First-principles data

[DFT (r2SCAN)] Ru2VIn (P4/mmm): incompressibility = 217 GPa